When Si0.5Ge0.5 (alloy, amorphous) is measured, the optical gap is 1.45 eV (film, hydrogenated a-Si,Ge:H, about 50 at.% Ge, glow discharge, Tauc plot).
Q: What does DFT-HSE06 give for GeSi (R-3m)?
A: The calculated band gap is 1.0 eV.

Q: What does DFT-HSE06 give for LiAlWMo2O8 (Cmc21, no. 36)?
A: The calculated band gap is 2.6 eV.

Q: What does DFT-HSE06 give for CuCd2Se2I (P3m1)?
A: The calculated band gap is 1.4 eV.

Task: estimate the DFT-HSE06 result for Hg2Ga4GeSiP8 (P-42m).
Answer: calculated band gap 2.0 eV

Task: estimate the DFT-HSE06 result for BeAl2SiO6 (P-1, no. 2).
Answer: calculated band gap 7.3 eV

Task: estimate the DFT-r2SCAN result for Be16BC7 (Fm-3m, no. 225).
Answer: calculated band gap 0.0 eV

Q: What does DFT-HSE06 give for AlSi4C4N (Cmc21, no. 36)?
A: The calculated band gap is 3.4 eV.

Task: estimate the DFT-HSE06 result for CsKHgGe (Pnma, no. 62).
Answer: calculated band gap 0.4 eV

In the lab, Nb2AlC (P63/mmc) shows a band gap of 0 eV (MAX phase, a metal, no gap).
Q: What does DFT-r2SCAN give for Nb2AlC MAX phase (P63/mmc, no. 194)?
A: The calculated band gap is 0.0 eV.

Task: estimate the DFT-r2SCAN result for Mg4B6O13 (I-43m).
Answer: calculated band gap 5.6 eV

Q: What does r²SCAN+rVV10 give for Rb2BrCl5 (Pmn21, no. 31)?
A: The calculated band gap is 2.8 eV.

Experiment gives InGaP2 (phase not stated) a band gap of 1.86 eV (lattice-matched to GaAs; varies with ordering).
Task: estimate the G0W0 with spin-orbit coupling result for chalcopyrite InGaP2.
Answer: calculated band gap 2.1 eV